Calculated properties

formula	symmetry	system	theory	remark	result
BaPtSb	P-6m2	(11-20) surface, 9.2 Å film	PBE	-	work function 3.48 eV
orthorhombic VTaO<sub>5</sub>(100)	#31	d<sub>slab</sub> = 9.4 Å	PBE	-	surface energy 0.56 J/m²
ordered AlTe<sub>0.5</sub>Se<sub>0.5</sub>	-	substitutional Bi on the Se site (Bi<sub>Se</sub>) in a sheet, 1 out of 12	PBE+D3	doubtful	ionization potential 5.24 eV
rhombohedral Al<sub>2</sub>Ru<sub>4</sub>TaTi(11-20)	#166	d<sub>slab</sub> = 6.4 Å	PBEsol	-	surface energy 2.78 J/m²
monoclinic V<sub>2</sub>Nb<sub>2</sub>CN<sub>3</sub>	#8	-	PET-MAD-S 1.6 (machine-learned potential)	without LO-TO splitting	top optical phonon 698 cm⁻¹
monoclinic SnVSe<sub>4</sub>	#10	nanosheet, thickness of 2 layers	optB88-vdW	-	work function 5.66 eV
Hf2ZrTi2N5	C2/m	neutral N vacancy (next to 3 Hf, 2 Ti and 1 Zr), 30-atom cell	r2SCAN	-	density of states within about 0.4 eV of the Fermi level 0.405 states/eV per atom
rhombohedral ordered Ge<sub>0.25</sub>Si<sub>0.75</sub>(11-20)	#160	3.9 Å layer with hydrogen surface passivation	PBEsol	-	electron affinity 2.98 eV